NaSr₂InI₄Br₂ (P1) by PBEsol+D3 (remark: doubtful: it includes the strain energy of another functional's geometry) → ΔE_mix vs. R3 NaSr₂InBr₆ and R3 NaSr₂InI₆ 5.037 meV atom⁻¹
NaSr2InI2Br4 (P1) by PBEsol+D3 (remark: doubtful: it includes the strain energy of another functional's geometry) → ΔE_mix vs. R3 NaSr₂InBr₆ and R3 NaSr₂InI₆ 3.712 meV atom⁻¹